{"compound": "Zr₂Ir₆B(111) surface", "space_group": "Fm3̄m", "method": "RPBE", "adsorption energy of CO by RPBE [eV]": -1.761}
{"compound": "YCuAl2", "space_group": "R-3m", "method": "r2SCAN meta-GGA", "energy of formation [eV/atom]": -0.50}
{"compound": "Ca₄TbO(BO₃)₃ (TbCOB)", "space_group": "Cm", "method": "r2SCAN meta-GGA", "volume [Å³/atom]": 12.4}
{"compound": "CrCoP", "space_group": "Pnma", "system": "(210) surface", "method": "r2SCAN meta-GGA", "adsorption energy of COOH by r2SCAN [eV]": -1.68, "adsorption energy of HCOO by r2SCAN [eV]": -2.22, "adsorption energy of COOH less that of HCOO by r2SCAN [eV]": 0.538}